With r²SCAN+rVV10, we obtain for a Cl atom (bonded to Ga; one of 3 alike) of intact adsorbed GaCl3 on (0001) surface of α-quartz (SiO2) with 9.7 geminal silanol groups per nm² (coverage 0.70 per nm²) a chlorine–gallium bond length of 2.15 Å and a height h above the top non-H atom of the adsorbate-free slab of 2.0 Å.

Calculations on a surface Hf atom (bonded to 4 O, and to 3 F of the adsorbate; 0.8 Å below the adsorbate-free surface's top heavy atom) beside reacted MoF6 (split into F4Mo (on Hf and O) and 2 × F (on Hf)) on clean (001)-oriented monoclinic HfO2 surface (coverage 0.95 per nm²) with r²SCAN on r²SCAN+rVV10 geometries (remark: the surface is metastable, as it has a lower form; other products may be lower) yield a Q_Bader of Hf (ground state) of 2.67 e and a Bader charge on Hf in the core-hole state, including the charge of the hole of 2.85 e.

With r²SCAN+rVV10//rev-vdW-DF2, we obtain for CH2CH2OH coadsorbed with acac on Rh(111) (acac preadsorbed at 1.9 nm⁻²) (1.57 nm² cell, acac: acetylacetonate) (remark: the same calculation in rev-vdW-DF2 missed its lab check on clean surfaces; the slab's lower magnetic state isn't used) an E_form (ref. CH4(g), H2O(g), H2(g)) of 1.17 eV.

Calculations on oxygen-vacancy–nitrogen complex near the interface of an amorphous HfO2 film on amorphous In2O3 (2.0 Å into the amorphous HfO2 from interface 1) with r²SCAN (remark: one site in one model; a lower state of another sort isn't counted; a lower structure may be missing; the defect moves or rebonds away from this site; includes a wider rearrangement of the stack; not checked against measurements) yield an energy change on passivation, atoms exchanged with N2 molecules, Fermi level at midgap of amorphous In2O3 (negative if exothermic) of 0.83 eV and a DFT reaction energy of NH3 passivation with 3/2 H2 by-product, EF at mid-gap in amorphous In2O3 (negative values exothermic) of 1.82 eV.

Calculations on gaseous HfH2Cl2 (name: dichlorodihydridohafnium) with binary-encounter-Bethe (BEB) theory on G0W0 levels//ωB97X-D3(BJ) (remark: not checked against measurements) yield a total electron-impact ionization cross section Q_ion(12 eV) of 0.0849 Å², a total electron-impact ionization cross section Q_ion(15 eV) of 1.78 Å², a total electron-impact ionization cross section Q_ion(20 eV) of 4.97 Å², a total electron-impact ionization cross section Q_ion(30 eV) of 8.80 Å², a total electron-impact ionization cross section Q_ion(50 eV) of 11.5 Å² and a total electron-impact ionization cross section Q_ion(70 eV) of 11.9 Å².

Calculations on PH3 adsorbed on AlN(10-10), with one F on each top Al and one H on each top N (coverage 1.08 per nm², intact) with RPBE-D3//r²SCAN+rVV10 (remark: not checked against measurements) yield an adsorbate binding energy Eb (more negative = stronger binding) of -0.35 eV.

Calculations on an O vacancy near the Si4O5N2-on-Si(001) interface after F addition to the defect (4.7 Å into the amorphous Si4O5N2 from interface 1) with r²SCAN (remark: one site in one model; one charge is only metastable; its depth differs with its charge; the same calculation in HSE06 missed its lab check) yield an ε(0/-1) − E_VBM, Si of 1.27 eV.

Calculations on one Pb atom on free-standing monolayer 1H-MoSe2 with one Mo vacancy with r²SCAN+rVV10 (remark: not checked against measurements; leaving the opening costs more) yield a barrier to cross the sheet from its most stable binding site of 1.41 eV.

With LAK on r²SCAN geometries, we obtain for a Ga atom (bonded to 4 O; 3.39 Å from the defect) at an O vacancy with one H 3.8 Å away (charge -1; as H on metal; the missing O was bonded to 3 Ga; the metals nearest to the vacant site are Ga at 1.4 Å, In at 2.1 Å, Zn at 2.4 Å, Ga at 3.3 Å and Ga at 3.4 Å) in non-crystalline In–Ga–Zn oxide with [In]:[Ga]:[Zn] = 1:3:2 (remark: such values missed their lab check; a learned potential made the glass; metals trap two of the electrons, and in HSE06 such forms are almost never as stable as charge +1) a gallium-71 quadrupolar coupling C_Q of 17.6 MHz.

Calculations on HCO adsorbed on the ZrAl3(110) surface, D0₂₃ structure, Al-terminated with optB88-vdW//rev-vdW-DF2 (remark: the same calculation in rev-vdW-DF2 missed its lab check) yield an E_form (ref. CH4(g), H2O(g), H2(g)) of 1.01 eV.

With PBEsol (partly with r²SCAN force constants) + T-matrix and Boltzmann transport, we obtain for a Mn_Zn center in ZnInGaO4 (R3m) (ordered model, charge +3, 2 unpaired electrons, no free-carrier scattering, 1e20 defects/cm³) (remark: the same calculation in r2SCAN missed its lab check on dopants that give free carriers; the defect's scattering is probably a little low; leaves out scattering by the defect's spin or reorientation; the real, disordered material conducts heat much less well) an avg. phonon-defect scattering rate (ΔIFC only, f = 0.5 THz) of 0.085 ns⁻¹, an avg. phonon-defect scattering rate (ΔIFC only, f = 1 THz) of 2.1 ns⁻¹, an avg. phonon-defect scattering rate (ΔIFC only, f = 1.5 THz) of 20 ns⁻¹, an avg. phonon-defect scattering rate (ΔIFC only, f = 2 THz) of 140 ns⁻¹, an avg. phonon-defect scattering rate (ΔIFC only, f = 3 THz) of 99 ns⁻¹ and an avg. phonon-defect scattering rate (ΔIFC only, f = 4 THz) of 110 ns⁻¹.

Calculations on a Mn_i center in alpha-AlF3 (R-3c) with r²SCAN yield a nearest-neighbour Mn–F distance, charge state +1 of 2.10 Å.

Calculations on an O atom (bonded to 2 In, 1 Ga and 1 Zn at 2.00 to 2.24 Å) in non-crystalline In–Ga–Zn oxide with [In]:[Ga]:[Zn] = 4:1:1 (defect-free, quenched sample 6) with HSE06 on r²SCAN geometries (remark: such values missed their lab check; a learned potential made the glass) yield an electric quadrupole coupling constant C_Q of the O-17 nucleus of -3.35 MHz.

With optB86b-vdW on r²SCAN geometries, we obtain for an Os_N center in Nb4N3 (I4/mmm) (the lowest of the inequivalent sites) (remark: not checked against measurements) a dissolution energy of Os with bulk Os and N2 as reference states of 8.25 eV.

Calculations on a single aluminum adatom on a bare GaAs(110) surface with transition-state theory on r²SCAN+rVV10 (remark: this method missed its lab check on barriers) yield a single-path hopping rate in the second most favorable direction at 25 °C of 3.0 s⁻¹, a single-path hopping rate in the second most favorable direction at 100 °C of 850 s⁻¹, a single-path hopping rate in the second most favorable direction at 250 °C of 520000 s⁻¹ and a single-path hopping rate in the second most favorable direction at 400 °C of 1.8e+07 s⁻¹.

Calculations on gaseous Hf(NEtMe) (name: (ethylmethylamido)hafnium) with binary-encounter-Bethe (BEB) theory on G0W0 levels//ωB97X-D3(BJ) (remark: not checked against measurements) yield a Maxwellian-averaged ionization rate coefficient at an electron temperature of 2 eV of 3.6e-15 m³/s, a Maxwellian-averaged ionization rate coefficient at an electron temperature of 3 eV of 1.5e-14 m³/s, a Maxwellian-averaged ionization rate coefficient at an electron temperature of 5 eV of 5.4e-14 m³/s and a Maxwellian-averaged ionization rate coefficient at an electron temperature of 10 eV of 1.8e-13 m³/s.